First-principles data

PtCo3Fe3Mn in P4mm, tetragonal, biaxial ε∥ = -2%, (001) plane by DFT (LDA) (remark: not the ground state; doubtful) → average volume per atom 10.4 Å³/atom
TaNb2C2 in C2/c, monoclinic by DFT-HSE06 (remark: without LO-TO splitting) → highest-frequency Γ mode without LO–TO splitting 710 cm⁻¹